DFT results

Calculations on In2GaAl2P2As3 (Pm) with r²SCAN (remark: doubtful: it includes the strain energy of another functional's geometry) yield a mixing enthalpy with respect to Cm Ga₃Al₂P₂As₃ and Cm In₃Al₂P₂As₃ of -0.096 meV/atom.